Computed values

gallium aluminum antimonide (GaAl₂Sb₃) (P3m1, no. 156), (112̄0) surface, thickness t = 8.7 Å by r2SCAN+rVV10 (remark: doubtful: it includes the strain energy of another functional's geometry) → γ_surf 0.72 J m-2
(110)-oriented ordered Ge₀.₅Si₀.₅O₂ surface (C222₁, no. 20), thickness t = 10.0 Å by WC (remark: doubtful: it includes the strain energy of another functional's geometry) → γ_surf 0.94 J m-2
(101̄0)-oriented intermetallic YNiAl surface (P6̄2m, no. 189), thickness t = 6.0 Å by DFT (r2SCAN) (remark: doubtful: it includes the strain energy of another functional's geometry) → γ_surf 1.56 J m-2
GaAl4As5 (Cm), (010) surface, 6.0 Å film by r2SCAN+D4 (remark: doubtful: it includes the strain energy of another functional's geometry) → γ_surf 0.99 J m-2
(100)-oriented Na₂CsBO₃ surface (Pmmn, no. 59), thickness t = 14.7 Å by PBE+D3(BJ) (remark: doubtful: it includes the strain energy of another functional's geometry) → γ_surf 0.83 J m-2
(112̄0)-oriented intermetallic AlCu surface (P6̄m2, no. 187), thickness t = 5.5 Å by DFT (LDA) (remark: doubtful: it includes the strain energy of another functional's geometry) → γ_surf 1.34 J m-2
(110)-oriented body-centered cubic Ta surface, thickness t = 11.6 Å by PET-OMat-S (machine-learned potential) → γ_surf 2.22 J m-2; vs measured: Ta (Im-3m): mean surface energy = 2.5 J/m² (solid at melting point)
scotlandite (PbSO₃), (010) surface, thickness t = 10.6 Å by DFT-PBEsol → γ_surf 0.36 J m-2
(111)-oriented fcc Cu surface, thickness t = 12.4 Å by PW91 (remark: doubtful: it includes the strain energy of another functional's geometry) → γ_surf 1.27 J m-2; vs measured: Cu (Fm-3m): mean surface energy = 1.72 J/m² (solid at melting point)
2H-ScCuO2 (P63/mmc), (11-20) surface, 8.0 Å film by DFT-PBEsol → γ_surf 1.13 J m-2
(100)-oriented ZrSiTe surface (P4/nmm, no. 129), thickness t = 9.3 Å by DFT-PBEsol → γ_surf 1.57 J m-2
(001)-oriented GeSiN₂O surface (P2₁, no. 4), thickness t = 4.8 Å by DFT-PBEsol → γ_surf 1.54 J m-2
LaNi2P2 (I4/mmm), (100) surface, 8.0 Å film by DFT (r2SCAN) (remark: doubtful: it includes the strain energy of another functional's geometry) → γ_surf 1.25 J m-2
(100)-oriented In₃PAsSb surface (Imm2, no. 44), thickness t = 10.9 Å by DFT (r2SCAN) (remark: doubtful: it includes the strain energy of another functional's geometry) → γ_surf 0.54 J m-2
(111)-oriented L12 NiFe₃ surface (Pm3̄m, no. 221), thickness t = 8.1 Å by MACE-MPA-0 (machine-learned potential) → γ_surf 2.16 J m-2
tungsten nitride (WN) (P6₃mc, no. 186), (101̄0) surface, thickness t = 5.0 Å by DFT-PBE → γ_surf 1.08 J m-2
(001)-oriented monoclinic Ga₂O₃ surface, thickness t = 5.6 Å by r2SCAN+D3(BJ) (remark: doubtful: it includes the strain energy of another functional's geometry) → γ_surf 1.12 J m-2
cobalt nickel silicide (CoNiSi₄) (Pmmn, no. 59), (100) surface, thickness t = 7.5 Å by DFT (r2SCAN) (remark: doubtful: it includes the strain energy of another functional's geometry) → γ_surf 1.72 J m-2
(110)-oriented zinc-blende GaAs surface (F4̄3m, no. 216), thickness t = 22.4 Å by optB88-vdW (remark: doubtful: it includes the strain energy of another functional's geometry) → γ_surf 0.73 J m-2; vs measured: surface energy = 0.76 J/m² ((110) face, fracture surface energy)
(112̄0)-oriented ZnSiSb₂ surface (R3m, no. 160), thickness t = 6.4 Å by DFT-PBEsol → γ_surf 0.44 J m-2
(100)-oriented ordered NiGe₀.₅Si₀.₅ surface (P2₁, no. 4), thickness t = 4.7 Å by PW91 (remark: doubtful: it includes the strain energy of another functional's geometry) → γ_surf 0.78 J m-2
(001)-oriented B20-type RhGe surface, thickness t = 4.9 Å by DFT-PBE (remark: doubtful: it includes the strain energy of another functional's geometry) → γ_surf 1.02 J m-2
(001)-oriented rock-salt MgO surface, thickness t = 12.6 Å by SCAN (remark: doubtful: it includes the strain energy of another functional's geometry) → γ_surf 1.16 J m-2; vs measured: surface energy = 1.2 J/m² ((001) face, extrapolated to 0 K, cleavage or contact angle)
β-Sn (I41/amd), (110) surface, 6.3 Å film by LDA (VWN) (remark: doubtful: it includes the strain energy of another functional's geometry) → γ_surf 0.78 J m-2; vs measured: Sn (I41/amd): mean surface energy = 0.685 J/m² (solid-vapour, at the melting point)
tin arsenide (Sn₄As₃) (R3̄m, no. 166), (101̄1) surface, thickness t = 7.2 Å by PET-OMat-S (machine-learned potential) → γ_surf 0.42 J m-2
(112̄0)-oriented ordered Mg₀.₅Zn₀.₅S₀.₇₅Se₀.₂₅ surface (P3m1, no. 156), thickness t = 7.9 Å by optB88-vdW (remark: doubtful: it includes the strain energy of another functional's geometry) → γ_surf 0.66 J m-2
A-type Y2O3 (P-3m1), (11-20) surface, 5.5 Å film by MACE-MPA-0 (machine-learned potential) → γ_surf 1.47 J m-2; vs measured: Y2O3 (cubic, Ia-3): mean surface energy = 1.66 J/m² (surface enthalpy)
Pb3SSeTe (P3m1), (11-20) surface, 8.6 Å film by DFT (r2SCAN) (remark: doubtful: it includes the strain energy of another functional's geometry) → γ_surf 0.29 J m-2
FeCoNi (P3m1), (11-20) surface, 6.3 Å film by DFT-PBE → γ_surf 2.27 J m-2
sodium manganese phosphide (NaMnP) (P4/nmm, no. 129), (100) surface, thickness t = 5.6 Å by DFT-PBE → γ_surf 0.94 J m-2
NbCo3 (P63/mmc), (0001) surface, 4.1 Å film by DFT-PBEsol (remark: doubtful: it includes the strain energy of another functional's geometry) → γ_surf 2.89 J m-2
zinc-blende InP (F-43m), (110) surface, 6.2 Å film by DFT-PBE (remark: doubtful: it includes the strain energy of another functional's geometry) → γ_surf 0.62 J m-2; vs measured: surface energy = 0.86 J/m² (single crystal, (110) face, indentation bend fracture)